1. germanium (100) surface, initially bare with p(2×2) buckled dimers, with 4.7 × 10¹⁴ F atoms/cm² adsorbed, in-plane supercell area: 1.28 nm2: r2SCAN+rVV10 (remark: from a provisional projection) mean F-Ge ICOHP (added F bonded to 1 Ge) -7.00 eV, mean F-Ge bond order ICOBI (added F bonded to 1 Ge) 0.69